## reaction intermediate of W(CH3)6 + AlH3 → WH(CH3)5 + AlH2(CH3) (ligand exchange, gas phase), in the singlet state, with the new bonds and those yet to be cleaved
ωB97X-D3(BJ) results
S − ΣS(free reactants) at 298 K, 1 bar: -176.5 J/(mol K)
d(W–Al) of the additional bond between the reactants: 2.78 Å
MBO of the extra W–Al bond between the two reactants: 0.39
d(H–Al) of the additional bond between the reactants: 2.06 Å
MBO of the extra H–Al bond between the two reactants: 0.12
total Hirshfeld charge of the reactant 1 fragment: 0.07 e

## amorphous Ga-Zn oxide (Ga:Zn = 2:1), Ga atom (bonded to 4 O; 3.96 Å from the defect) at an O vacancy (charge 0; the missing O was bonded to 2 Ga and 1 Zn; nearest metals Ga at 1.5 Å, Ga at 1.6 Å, Zn at 2.4 Å, Zn at 3.1 Å and Ga at 3.2 Å)
HSE06 on r2SCAN geometries results
remark: such values missed their lab check; a learned potential made the glass
⁷¹Ga QCC (C_Q): 18.0 MHz

## freestanding ZrO2 membrane with (001) faces and 6 cation layers, derived from the monoclinic P21/c polymorph, p(2×1), clean surfaces, 2 substitutional Y at Zr sites with 1 O vacancy per 54 Å² cell, dopants in the middle of the film
one-shot HSE06 on r2SCAN+rVV10 orbitals and geometries results
remark: not checked against measurements; the doped film is only metastable; the k-mesh can miss a band edge
IE (higher-E_vac face): 8.90 eV
IE (lower-E_vac face): 8.85 eV
EEA on the high-vacuum-level side of the film: 3.72 eV
electron affinity (EA) on the lower-vacuum-level side: 3.66 eV
calculated band-gap energy (counting any surface states): 5.2 eV

## aqueous [Zr(C6H10NO4)(OH)(H2O)2], capped octahedral, singlet, ligand bound by 2 alcohol O, 1 amine N and 1 carboxyl O; ligand, in any protonation state: bicinate
ωB97M-V/SMD//B3LYP-D4 with no outer waters results
intrinsic atomic orbital (IAO) charge of the Zr atom: 1.68 e
intrinsic atomic orbital charge on the bicinate ligand: -1.45 e
average H2O ligand charge (IAO): 0.16 e
hydroxide ligand IAO charge: -0.54 e
q_IAO(most positive H): 0.433 e

## gas-phase ligand-exchange TS for SiHCl3 + GeH4 → SiH2Cl2 + GeH3Cl, on the S = 0 spin surface
ωB97X-D3(BJ) results
distance between the Si and Cl atoms of the bond being broken: 2.39 Å
MBO(Si–Cl) for the breaking bond: 0.63
distance between the Ge and H atoms of the bond being broken: 1.77 Å
MBO(Ge–H) for the breaking bond: 0.36
forming Si–H bond length: 1.56 Å
Si–H Mayer bond order (forming bond): 0.57

## Si0.5Ge0.5(100)-(2×1):Cl with one Cl per dimer atom, reacted NF3 (split into FN (on Ge and Si), F (on Si) and F (on Ge)), adsorbed at an areal density of 0.82/nm²
r2SCAN on r2SCAN+rVV10 geometries results
remark: one random arrangement of the alloy; other products may be lower
vacuum-level shift upon adsorption (vs. the adsorbate-free surface): 0.12 eV

## amorphous mixed oxide of indium, gallium and zinc in the atomic proportions 3:2:1, O atom (bonded to 1 In, 1 Ga and 1 Zn; 3.97 Å from the defect) at interstitial H (charge -1; as a hydroxyl; nearest metals Ga at 2.5 Å, In at 2.6 Å, Zn at 2.6 Å, Zn at 3.0 Å and In at 3.1 Å)
DFT-r2SCAN results
remark: not checked against measurements; a learned potential made the glass; it may ionize in a larger cell; metals trap two of the electrons, and in HSE06 such forms are almost never as stable as charge +1; includes a lasting rearrangement of the glass; without the cell's charged background, about 0.2 eV higher per unit of positive charge; with the core hole its sign may differ
initial-state chemical shift of the O 1s binding energy from its mean in the defect-free film: 0.10 eV
O 1s binding energy shift without final-state effects, relative to the same atom in the absence of the defect: 0.01 eV

## AlN, O-Ge pair (ON–GeAl), charge +1, spin 1/2, about Cs symmetry, nucleus: N with 1 Ge at 1.90 Å and 3 Al at 1.90 to 1.93 Å, 1.9 Å from the atom with the most spin
DFT-HSE06 results
remark: this charge is never the stable one
net p-electron spin within the atom's projector augmented-wave sphere: 0.067 electrons

## solid Cr(C10H14O)(CO)3 (C10H14O has SMILES CCOCCc1ccccc1), molecular solid, P21/c, 4 f.u. per primitive cell
PBE0-D4//rev-vdW-DF2 results
remark: the same calculation in rev-vdW-DF2 missed its lab check on differences between like compounds; melting and decomposition are ignored; this method overstates metal-organics' vapor pressures, on average over tenfold
common logarithm of the equilibrium vapor pressure in Pa at 25 °C: -1.9
common logarithm of the equilibrium vapor pressure in Pa at 100 °C: 1.9
common logarithm of the equilibrium vapor pressure in Pa at 150 °C: 3.7
common logarithm of the equilibrium vapor pressure in Pa at 200 °C: 5.1
sublimation temperature T_sub at a vapour pressure of 1 mmHg: 378 K

## tetragonal NbAl3 in I4/mmm, D0₂₂, [111] uniaxial-stress tension (transverse and shear stresses zero)
DFT-r2SCAN results
volume strain εV in tension at ε = 1%: 0.7 %
volume strain εV in tension at ε = 2.5%: 1.7 %
volume strain εV in tension at ε = 5%: 3.5 %
volume strain εV in tension at ε = 7.5%: 5.4 %
volume strain εV in tension at ε = 10%: 7.2 %
volume strain εV in tension at ε = 12.5%: 8.9 %

## an N vacancy near the interface of Al2O3 on Al0.25Ga0.75N(0001), 3.5 Å into the Al0.25Ga0.75N from interface 2, the N face, (000-1), of Al0.25Ga0.75N against Al2O3, at a site bonded to 4 Ga
DFT-HSE06 results
remark: one site in one model; a metastable level; this method missed its lab check
defect transition level above the valence band of Al0.25Ga0.75N for charge +1 → 0, without lattice relaxation after the transition: 4.14 eV
energy gained by relaxing the defect in charge state 0 from the geometry of charge state +1: 0.78 eV
defect transition level above the valence band of Al0.25Ga0.75N for charge 0 → +1, without lattice relaxation after the transition: 2.39 eV
energy gained by relaxing the defect in charge state +1 from the geometry of charge state 0: 0.97 eV
mass-weighted displacement ΔQ between charge states +1 and 0: 3.5 amu^½ Å

## an NbOI2-type monolayer of NbOI2, at -2% strain along the halogen-bridged axis with the other axis held, in a form with no polar shift, on the polar form's lattice
DFT (LDA) results
remark: not checked against measurements; it has no polar well
ΔE relative to the polar phase: 0.0 meV per 8-atom cell

## InGaZnO4 (amorphous, low density, 4.75 g/cm³), O atom (neighbours Ga at 1.83 Å (which has 4 O), Zn at 1.88 Å (4 O), In at 2.26 Å (5 O); 3.76 Å from the defect) at an O vacancy holding two H (charge 0; as two H on metals; the missing O was bonded to 1 In and 3 Zn; nearest metals Zn at 1.8 Å, In at 1.9 Å, Zn at 2.0 Å, Zn at 3.2 Å and Zn at 3.2 Å)
DFT-r2SCAN results
remark: such values missed their lab check; a learned potential made the glass; includes a lasting rearrangement of the glass
¹⁷O C_Q: 4.55 MHz
EFG tensor asymmetry: 0.49

## (001)-oriented monoclinic HfO2 after surface hydroxylation (7.6 × 10¹⁴ OH/cm² in bridging sites), F atom (bonded to Hf of the surface; F-surface Hf 1.99 Å) of reacted NF3 (split into NO (with O from the slab, on O) and 3 × F (on Hf)), adsorbed at an areal density of 0.95/nm²
PBEsol ΔSCF on r2SCAN+rVV10 geometries results
remark: not checked against measurements; other products may be lower
F 1s core-electron binding energy shift (ΔCEBE) relative to F bound to N in an isolated NF3 molecule: -5.66 eV

## polar orthorhombic (Pca21) HfO2 with Si on 3.12% of the cation sites and Sn on 3.12% of the cation sites, stress-free, one quasi-random Hf30SiSnO64 cell, uniform polarization reversal with the polar and spacer layers swapping roles
DFT-PBEsol results
remark: not checked against measurements
relative energy of the reversed state (initial state = 0, dopants not redistributed): 1.6 meV per formula unit
Ps = ΔP/2 along the c axis: 48.1 μC/cm2

## β-Si3N4(0001) with surface densities of 6.0 nm⁻² for NH2 and 6.0 nm⁻² for NH, gain peak (mostly the symmetric C-H stretch of CH3 bonded to O) in the infrared difference spectrum (after less before, reacting groups only, field normal to the surface, 20 cm-1 line width) of the step N-H* + Si(nPr)(OMe)3 → N-Si(nPr)(OMe)2* + MeOH, cell area 1.5 nm²
r2SCAN+rVV10 results
remark: such values missed their lab check in r2SCAN+rVV10; the product may have lower forms
wave number (harmonic): 2980 cm^-1